r2SCAN meta-GGA predicts that orthorhombic ScPdGa2 (Cmcm) has a formation energy of -0.79 eV/atom.
r²SCAN+U+rVV10 gives trigonal Rb3Ag2FeCl9 (P-3m1) a formation energy of -1.43 eV/atom.
r2SCAN meta-GGA gives orthorhombic Ti3InO (Imma) a formation energy of -1.26 eV/atom.
r2SCAN meta-GGA predicts that tetragonal Sr2Pd4AgGe3 (P-4m2) has a formation energy of -0.64 eV/atom.
r2SCAN meta-GGA gives Ba2AuGe3 (P-6m2) a formation energy of -0.63 eV/atom.
r²SCAN+rVV10 predicts that monoclinic Sr2PdP (P21/m) has a formation energy of -0.91 eV/atom.
r2SCAN meta-GGA gives monoclinic SrAs2O6 (C2/c) a formation energy of -1.89 eV/atom.
r2SCAN meta-GGA gives TaFeGe (P4/nmm) a formation energy of -0.27 eV/atom.
r2SCAN meta-GGA predicts that trigonal Ti3VIn2 (P-3m1) has a formation energy of -0.17 eV/atom.
r2SCAN meta-GGA gives monoclinic PbCePdS3 (P21/m) a formation energy of -1.25 eV/atom.
r²SCAN+rVV10 predicts that tetragonal Rb10Se4S (I4/m) has a formation energy of -1.25 eV/atom.
r2SCAN meta-GGA gives CaAgTeF (P4/nmm) a formation energy of -2.07 eV/atom.